[PBEsol] Cu3PbO4 (space group Pc): mean distance from the Pb site to its 4 nearest neighbours = 2.221 Å
[PBEsol] Pb4Te2SSe (space group Cm): mean distance from the Pb site to its 4 nearest neighbours = 3.025 Å